Simulation summary

Task: estimate the HSE result for a vacant oxygen site near the boundary between amorphous Al2O3 and the (-201) face of β-phase Ga2O3 (5.0 Å into the amorphous Al2O3 from interface 1, total charge +1, reaction: H in the O vacancy → the vacancy + H on a nearby anion) (remark: one path at one site in one model; the reactants have a lower arrangement; not checked against measurements).
Answer: forward barrier 2.68 eV and reaction energy (final less initial state) 2.03 eV

Task: estimate the r²SCAN result for missing O atom near the interface of amorphous Al2O3 with amorphous InGaZn4O7 (0.2 Å into the amorphous Al2O3 from interface 1, total charge +1, reaction: H in the O vacancy → the vacancy + H on a nearby anion) (remark: one path at one site in one model; may include a change elsewhere in the stack; not checked against measurements).
Answer: forward barrier 1.21 eV, reverse barrier 1.22 eV and reaction energy (final less initial state) -0.01 eV

Task: estimate the HISS result for a Si dangling bond (back-bonded to two Ge and one O) near the HfO2/SiO2/Si0.75Ge0.25(001) interface with Si0.75Ge0.25 strained to Si (0.4 Å into the Si0.75Ge0.25 from interface 4, the lower (001) face of Si0.75Ge0.25 against SiO2, total charge 0, reaction: among the atoms of Si-Cl + H2O, a step that breaks Si-Cl and forms Si-O, Hf-Cl and Cl-H) (remark: one path at one site in one model; a more direct path may be much lower; the reactants have a lower arrangement; not checked against measurements).
Answer: forward barrier 0.47 eV

Q: What does HISS give for an ordinary near-interfacial Si–Si bond in a SiO2-on-Si0.5Ge0.5(001) stack (Si0.5Ge0.5 strained to a∥ = a_Si) (1.6 Å into the Si0.5Ge0.5 from interface 1, total charge 0, reaction: Si-Si + HF → Si-F + H-Si) (remark: one path at one site in one model; not checked against measurements)?
A: The forward barrier is 2.21 eV.

Q: What does HISS give for a regular Si-N bond near the interface of Si2N2O on Si(001) (2.2 Å into the amorphous Si2N2O from interface 1, total charge 0, reaction: Si-N + HF → Si-F + H-N) (remark: one path at one site in one model; the bonds that change differ from those named; may include a change elsewhere in the stack; more than one step, with one saddle converged; not checked against measurements)?
A: The forward barrier is 0.57 eV and the reverse barrier is 2.59 eV.

Task: estimate the HISS result for a regular O atom near the interface of amorphous HfO2 on amorphous In3GaZn2O8 (2.8 Å into the amorphous In3GaZn2O8 from interface 2, total charge +1, reaction: O-H → H on another O, sought towards the channel's middle) (remark: one path at one site in one model; not checked against measurements).
Answer: forward barrier 0.08 eV

Task: estimate the r²SCAN result for a near-interface Si dangling bond with three N back-bonds at Si3N4 on both polar faces of GaN (5.1 Å into the amorphous Si3N4 from interface 2, the N face, (000-1), of GaN against Si3N4, total charge 0, reaction: Si• + HF → Si-F + H) (remark: one path at one site in one model; the start was held apart, and is no minimum; a higher saddle may be missing; more than one step, with one saddle converged; the path dips below its start; not checked against measurements).
Answer: forward barrier 0.19 eV

Task: estimate the r²SCAN result for a regular Zn-O bond near the interface of amorphous SiO2 on amorphous InGaZnO4 (0.6 Å into the amorphous SiO2 from interface 1, total charge 0, reaction: Zn-O + HF → Zn-F + H-O) (remark: one path at one site in one model; not checked against measurements).
Answer: forward barrier 1.16 eV, reverse barrier 0.09 eV and reaction energy (final less initial state) 1.07 eV